First-principles data

| crystal | symmetry | method | result |
|---|---|---|---|
| MgCdZn2O4 | Cm | LDA | calculated smallest direct gap 0.673 eV |
| Ta2NbC3 | P-3m1 | PBE | lattice constant a 3.169 Å; lattice constant c 7.758 Å; density 12.08 g/cm³; mean distance to the nearest neighbour 2.233 Å; shortest distance from Nb to its first shell of neighbours 2.250 Å; longest distance from Nb to its first shell of neighbours 2.250 Å |